Calculated properties

Tersoff (force field) gives ordered Si0.5Ge0.5 [No. 38] (shear strain of +4.5% between the [100] and [001] directions) a frequency of the lowest Γ-point optical mode (negative values denote imaginary frequencies) of 122.2 cm⁻¹. HSE06+BSE gives WZn2MgN4 [No. 121] a 589 nm refractive index with excitonic contributions included of 2.568. HSE03+SOC predicts that Ru2PtCuAl2 [C2] has a calculated band-gap energy of 0.00 eV. DFT (r2SCAN) gives Sn3Mg2S5 [No. 166] a cell volume per atom of 21.9 Å³ per atom.